We ran r²SCAN on Mg6TiO8 [Fm-3m] and found that its density is 3.57 g/cm³, its energy above competing phases is 32 meV/atom and its cohesive energy is 5.54 eV/atom.
We ran r2SCAN+rVV10 on Cs2Mo4O13 [P-1] and found that its density is 4.55 g/cm³, its energy above competing phases is 2 meV/atom and its cohesive energy is 5.51 eV/atom.
When Al4SbAs3 [P-43m] is calculated with r2SCAN+rVV10, the density is 3.89 g/cm³, the energy above competing phases is 30 meV/atom and the cohesive energy is 3.85 eV/atom.
We ran r²SCAN on Ba4Sr2B36N [P4mm] (no spin) and found that its density is 3.95 g/cm³, its cohesive energy is 6.05 eV/atom and its states at Fermi level is 0.113 per eV per atom.
We ran r²SCAN on ScBO3 [C2/c] and found that its density is 3.64 g/cm³, its energy above competing phases is 24 meV/atom and its cohesive energy is 7.00 eV/atom. In experiments on ScBO3 (calcite type, R-3c), the density is 3.45 g/cm³.
We ran r2SCAN+rVV10 on TaTe5 [Cmcm] and found that its density is 7.19 g/cm³, its energy above competing phases is 67 meV/atom, its cohesive energy is 3.66 eV/atom and its states at Fermi level is 0.47 per eV per atom.
We ran r²SCAN on MnP-type IrSi [Pnma] and found that its density is 12.95 g/cm³, its energy above competing phases is -28 meV/atom, its cohesive energy is 6.63 eV/atom and its states at Fermi level is 0.35 per eV per atom. When IrSi (Pnma) is measured, the density is 13.1 g/cm³.
When Fe5Ni2 [I4/mmm] is calculated with r²SCAN, the density is 8.21 g/cm³, the energy above competing phases is 46 meV/atom, the cohesive energy is 4.69 eV/atom and the states at Fermi level is 0.83 per eV per atom.
We ran r²SCAN on TmAgS2 [I4_1md] and found that its density is 6.66 g/cm³ and its energy above competing phases is 18 meV/atom.
When CaMg2As2 [P-3m1] is calculated with r²SCAN, the density is 3.41 g/cm³, the energy above competing phases is -107 meV/atom and the cohesive energy is 3.39 eV/atom. When CaMg2As2 (P-3m1) is measured, the density is 3.4 g/cm³ (Al2CaSi2 type, X-ray density).
When ZrSiO4 [F-43m] is calculated with r²SCAN, the density is 2.17 g/cm³, the energy above competing phases is 227 meV/atom and the cohesive energy is 6.82 eV/atom. Measurements on ZrSiO4 (phase not stated) find a density of 4.7 g/cm³.
We ran r²SCAN on Y2Ti3O9 [Pnma] and found that its density is 4.72 g/cm³, its energy above competing phases is 44 meV/atom and its cohesive energy is 6.96 eV/atom.
We ran r²SCAN on InGa3O6 [Cm] and found that its density is 5.95 g/cm³, its energy above competing phases is 96 meV/atom and its cohesive energy is 4.69 eV/atom.
We ran r2SCAN+rVV10 on Li2In2SiSe6 [Cc] and found that its density is 4.47 g/cm³, its energy above competing phases is -10 meV/atom and its cohesive energy is 3.57 eV/atom. In the lab, it shows a density of 4.489 g/cm³ (monoclinic, from X-ray cell).
When double perovskite Ba2ScSbO6 is calculated with r2SCAN+rVV10, the density is 6.49 g/cm³, the energy above competing phases is -150 meV/atom and the cohesive energy is 5.90 eV/atom. Experimentally, Ba2ScSbO6 (tetragonal) has a density of 6.54 g/cm³.
When Sc2ZnN [Cmcm] is calculated with r2SCAN+rVV10, the density is 4.71 g/cm³, the energy above competing phases is 58 meV/atom, the cohesive energy is 5.00 eV/atom and the states at Fermi level is 0.43 per eV per atom.
When Li32Ta31VO64 [P-6m2] is calculated with r²SCAN, the density is 9.49 g/cm³, the energy above competing phases is 0 meV/atom and the cohesive energy is 6.36 eV/atom.
When Ba3ZnGe2 [Pnma] is calculated with r2SCAN+rVV10, the density is 5.17 g/cm³, the energy above competing phases is 53 meV/atom, the cohesive energy is 3.33 eV/atom and the states at Fermi level is 0.10 per eV per atom.
We ran r2SCAN+U on Ni2Te3O8 [C2/c] and found that its density is 5.64 g/cm³ and its energy above competing phases is -19 meV/atom.
We ran r²SCAN on Ba2VN3 [Cmce] and found that its density is 5.51 g/cm³, its energy above competing phases is -181 meV/atom and its cohesive energy is 5.15 eV/atom.
We ran r2SCAN+rVV10 on MoAs2Te2O10 [C2/c] and found that its density is 4.86 g/cm³, its energy above competing phases is 52 meV/atom and its cohesive energy is 4.43 eV/atom.
We ran r²SCAN on Sr3Hg2Sn3 [Cmcm] and found that its density is 6.95 g/cm³, its energy above competing phases is 28 meV/atom, its cohesive energy is 2.65 eV/atom and its states at Fermi level is 0.09 per eV per atom.
We ran r2SCAN+U+rVV10 on Zr2WO6 [C2/m] and found that its density is 7.07 g/cm³ and its energy above competing phases is 211 meV/atom.
When Rb2Zn3F8 [C2/m] is calculated with r2SCAN+rVV10, the density is 4.16 g/cm³, the energy above competing phases is 70 meV/atom and the cohesive energy is 3.80 eV/atom.